Formula & Functional & Minimum adsorbate–surface C–Ru distance [Å] & Minimum adsorbate–surface O–Ru distance [Å] & d_max(C-C) within the adsorbate [Å] & Carbon–oxygen bond length in the adsorbate [Å] \\
\hline
cyclo[C(CHC)CCHCHCCH(O)] adsorbed on Ru(10-15) & rev-vdW-DF2 & 1.97 & 2.03 & 1.56 & 1.43 \\